DFT results

According to r2SCAN meta-GGA, NaBa4Lu3H6O6 (I4/mmm) has a volume of 16.2 Å^3/atom. At the OFR2 level, Hf9N4S8 (P-3m1, #164) shows a volume of 16.4 Å^3/atom. At the r2SCAN meta-GGA level, NaZr3Se6 (P-31m) shows a volume of 27.3 Å^3/atom. According to r²SCAN+rVV10, Y3O3BrF2 (P-3m1, #164) has a volume of 15.8 Å^3/atom. According to r2SCAN meta-GGA, IrRhB2 (C2/m, #12) has a volume of 10.3 Å^3/atom. According to r²SCAN+rVV10, NaLi2Mg6Ga3Te12 (P1) has a volume of 31.7 Å^3/atom. According to r2SCAN meta-GGA, Cu2ScY (Fm-3m, #225) has a volume of 18.9 Å^3/atom. According to r2SCAN meta-GGA, NaCa14B5N15 (P4) has a volume of 14.5 Å^3/atom. At the HSE06 hybrid DFT level, ScCaNaSe3 (C2/m, #12) shows a volume of 23.8 Å^3/atom. At the r²SCAN+rVV10 level, GaIr3Mo3 (P6_3/m, #176) shows a volume of 14.6 Å^3/atom. According to r2SCAN meta-GGA, Ti2GeSi3 (Pmma, #51) has a volume of 14.7 Å^3/atom. According to DFT (PBEsol), La5Si2HI (I4/mcm, #140) has a volume of 25.4 Å^3/atom. At the r2SCAN meta-GGA level, NiAcC2 (Cc, #9) shows a volume of 14.9 Å^3/atom. At the r²SCAN+U level, Ca8Ni15O40B (P1, #1) shows a volume of 12.8 Å^3/atom. At the r2SCAN meta-GGA level, Sc2LuSbO7 (Cmcm, #63) shows a volume of 11.8 Å^3/atom. According to r2SCAN meta-GGA, LiBe2AlTe4 (I-42m) has a volume of 25.9 Å^3/atom.